Calculated properties

[ωB97X-D3(BJ)] gas-phase conversion of MoOF₄ to MoO(SiHCl₂)F₃ via silylation by SiH₂Cl₂ with release of HF: d(Mo–Si) of the new bond in the first product = 2.53 Å, Mayer's bond order for the new molybdenum-silicon bond in the first-listed product = 0.88, net atomic charge of Mo in the first product by Hirshfeld partitioning = 0.91 e, H-F distance (new bond, second product) = 0.93 Å, Mayer bond order of the new H-F bond in the second product = 0.97